{"compound": "a 5-atom Ti cluster on monolayer MoSe2", "system": "lowest flat-lying form", "method": "r²SCAN+rVV10", "minimum intra-cluster Ti-Ti bond length [Å]": 2.78, "closest contact with a surface Se atom [Å]": 2.37, "Σq_Bader over the cluster atoms [e]": 3.95, "cluster net spin magnetic moment from Hirshfeld analysis [μB]": 0.0, "adhesion energy relative to the free cluster frozen in its supported geometry (positive = bound) [eV]": 8.02}